formula  symmetry  theory  remark  me* [mₑ]
BeAu2SiS4  I-4  DFT (PBEsol)  -  0.18
Cs2Na2HfTe4  C222  DFT (PBEsol)  doubtful  1.19
CsBaN3O6  R3  DFT (r2SCAN)  -  5.85
BiBr₆Fr  R-3  r2SCAN+SOC  -  1.56
W2CrS4Se2  P3m1  hybrid DFT (HSE06)  -  1.13
Cd3Mg4S6Se  R3m  DFT (r2SCAN)  -  0.23
Al₃As₅BGa  Imm2  DFT (PBEsol)  -  0.19
GaLuSSe₂TeZn  P1  hybrid DFT (HSE06)  -  0.35